r2SCAN+D3(BJ)-ATM run on Mg3Zn3GeO8 [C2/m] finished: mean high-frequency relative permittivity = 3.566, static refractive index n(0) averaged over directions = 1.888
r2SCAN meta-GGA run on Cs2Pb2I2Cl3Br [Amm2] finished: mean high-frequency relative permittivity = 4.158, static refractive index n(0) averaged over directions = 2.039
DFT (PBEsol) run on BaHOAt [C2/m] finished: mean high-frequency relative permittivity = 3.752, static refractive index n(0) averaged over directions = 1.937
DFT (PBEsol) run on Fr3CsAt4 [Im-3m] finished: mean high-frequency relative permittivity = 4.015, static refractive index n(0) averaged over directions = 2.004, refractive index difference n_e − n_o = 0.000
r2SCAN meta-GGA run on LiLa2C3O9F [P-6m2] finished: mean high-frequency relative permittivity = 3.019, static refractive index n(0) averaged over directions = 1.738, refractive index difference n_e − n_o = -0.169
r2SCAN meta-GGA run on matlockite-type barium hydride chloride finished: mean high-frequency relative permittivity = 3.390, static refractive index n(0) averaged over directions = 1.841, refractive index difference n_e − n_o = -0.013
r2SCAN meta-GGA run on BaSr4N2S2 [C2/m] (remark: doubtful) finished: mean high-frequency relative permittivity = 5.306, static refractive index n(0) averaged over directions = 2.303
LDA+U run on geikielite (magnesium titanate) finished: mean high-frequency relative permittivity = 4.498, static refractive index n(0) averaged over directions = 2.121, refractive index difference n_e − n_o = -0.258; vs measured: refractive index 2.19 (geikielite (hexagonal), mean index)
DFT (PBEsol) run on ordered In0.25Al0.75P0.25As0.75 [Pmm2], under 2 GPa pressure (remark: doubtful) finished: mean high-frequency relative permittivity = 9.945, static refractive index n(0) averaged over directions = 3.154
r2SCAN meta-GGA run on ZnGa2Se2Te2 [P1] finished: mean high-frequency relative permittivity = 7.929, static refractive index n(0) averaged over directions = 2.816
r2SCAN+D3(BJ)-ATM run on MgGa2Se2STe [P1] finished: mean high-frequency relative permittivity = 6.039, static refractive index n(0) averaged over directions = 2.458
DFT (PBEsol) run on Be2Cd3Se5 [R3m] (remark: doubtful) finished: mean high-frequency relative permittivity = 7.284, static refractive index n(0) averaged over directions = 2.699
r2SCAN meta-GGA run on NaLa2TaS6 [P21/c] finished: mean high-frequency relative permittivity = 7.435, static refractive index n(0) averaged over directions = 2.727
DFT (PBEsol) run on Ca3HfZr2N6 [C2/m] (remark: doubtful) finished: mean high-frequency relative permittivity = 10.51, static refractive index n(0) averaged over directions = 3.242
r2SCAN+D3(BJ)-ATM run on AsTaO4 [Pnc2] finished: mean high-frequency relative permittivity = 5.328, static refractive index n(0) averaged over directions = 2.308
r2SCAN meta-GGA run on Mg6TeS5 [Cm] finished: mean high-frequency relative permittivity = 4.035, static refractive index n(0) averaged over directions = 2.009
AM05 run on Rb2TlPO4 [Imm2] finished: mean high-frequency relative permittivity = 3.167, static refractive index n(0) averaged over directions = 1.780
r2SCAN meta-GGA run on K3H3BrCl2I3 [P1] finished: mean high-frequency relative permittivity = 2.459, static refractive index n(0) averaged over directions = 1.568
EV93 run on Sr2OsO6 [P-3] (remark: doubtful) finished: mean high-frequency relative permittivity = 6.494, static refractive index n(0) averaged over directions = 2.548
r2SCAN+D3(BJ) run on HfZrTiS6 [P3m1] (remark: doubtful) finished: mean high-frequency relative permittivity = 9.961, static refractive index n(0) averaged over directions = 3.156
DFT (PBEsol) run on Ti2Pt2InSb [I-42d] (remark: doubtful) finished: mean high-frequency relative permittivity = 21.01, static refractive index n(0) averaged over directions = 4.584
r2SCAN meta-GGA run on K6B2Sb2AsP [P1] finished: mean high-frequency relative permittivity = 4.519, static refractive index n(0) averaged over directions = 2.126
EV93 run on MgBeHg2Te4 [I-42m] (remark: doubtful) finished: mean high-frequency relative permittivity = 8.991, static refractive index n(0) averaged over directions = 2.998
r2SCAN+D3(BJ)-ATM run on Mg2CdTe3 [Cmc21] finished: mean high-frequency relative permittivity = 5.601, static refractive index n(0) averaged over directions = 2.366
r2SCAN+D3(BJ) run on CsAgOsO4 [I-4] (remark: doubtful) finished: mean high-frequency relative permittivity = 3.602, static refractive index n(0) averaged over directions = 1.898
r2SCAN+D3(BJ) run on ordered Ba0.5Sr0.5CdF4 [Cm] finished: mean high-frequency relative permittivity = 2.332, static refractive index n(0) averaged over directions = 1.527
DFT (PBEsol) run on ordered Mg0.25Cd0.5Zn0.25Te [Amm2] (remark: doubtful) finished: mean high-frequency relative permittivity = 8.062, isotropic average of the lattice thermal conductivity tensor at room temperature = 4.671 W m⁻¹ K⁻¹, direction-averaged lattice contribution to the thermal conductivity at room temperature with every element isotopically pure = 4.753 W m⁻¹ K⁻¹, static refractive index n(0) averaged over directions = 2.839
DFT (PBEsol) run on Sr2CaSnTe2Se2 [P2/m], +1.2% [001]/[010] shear strain finished: mean high-frequency relative permittivity = 7.933, static refractive index n(0) averaged over directions = 2.817
DFT (PBEsol) run on Ti3Si4C7 [R3m] (remark: doubtful) finished: mean high-frequency relative permittivity = 12.82, static refractive index n(0) averaged over directions = 3.581
DFT (PBEsol) run on AgTlSnCl3F3 [P1] finished: mean high-frequency relative permittivity = 3.072, static refractive index n(0) averaged over directions = 1.753
r2SCAN meta-GGA run on LaYCu2S4 [P-3m1], -0.75% biaxial strain in the (11-20) plane finished: mean high-frequency relative permittivity = 5.112, static refractive index n(0) averaged over directions = 2.261
DFT (PBEsol) run on Zn3Se2Te [Imm2], biaxially strained by +3% in the (001) plane, cell otherwise fixed (remark: doubtful) finished: mean high-frequency relative permittivity = 8.339, static refractive index n(0) averaged over directions = 2.888